Computed values

Compound; Symmetry; Method; Formation energy [eV per atom]
NaOsO2F2; P21/c; DFT-r2SCAN; -1.97
Ti3IrN; Pm-3m; DFT-r2SCAN; -1.22
Hf5In3B; P63/mcm; DFT-r2SCAN; -0.40
Rb2SbBr6 (rubidium hexabromoantimonate(IV)); Fm-3m; r2SCAN+rVV10; -1.26
La2AuO4; I4/mmm; DFT-r2SCAN; -2.69
CsGdMo2O8; P2/c; DFT-r2SCAN; -2.62
Ca6Bi3P; P21/c; r2SCAN+rVV10; -1.08
Fe2Pt4Cu3; C2/m; DFT-r2SCAN; -0.25
Y3HfIr4; P4/mmm; DFT-r2SCAN; -0.91
HfZrFeRh; F-43m; DFT-r2SCAN; -0.48
C5HBrClN3S; P21/c; r2SCAN+rVV10; 0.14
LaMnAl4; Cmcm; DFT-r2SCAN; -0.33
MnCo2; I4/mmm; DFT-r2SCAN; -0.14
TlFeTiS3; P-1; DFT-r2SCAN; -1.01
C12H16N2O5; P-1; r2SCAN+rVV10; -0.41
La3Cu4As4O2; I4/mmm; DFT-r2SCAN; -1.51
Sr2AgZn4In3; P-4m2; DFT-r2SCAN; -0.32
PdCuZnIn; F-43m; DFT-r2SCAN; -0.28
YHfPt2; P21/m; DFT-r2SCAN; -1.22
FePd4Cu4; I4/mmm; DFT-r2SCAN; -0.11
CaGdGa3O7; Cmm2; DFT-r2SCAN; -2.64
C4H4N4O; P21/c; r2SCAN+rVV10; 0.14
Nb4GaC2S; P-6m2; DFT-r2SCAN; -0.77
NaHIBr; Cm; r2SCAN+rVV10; -0.83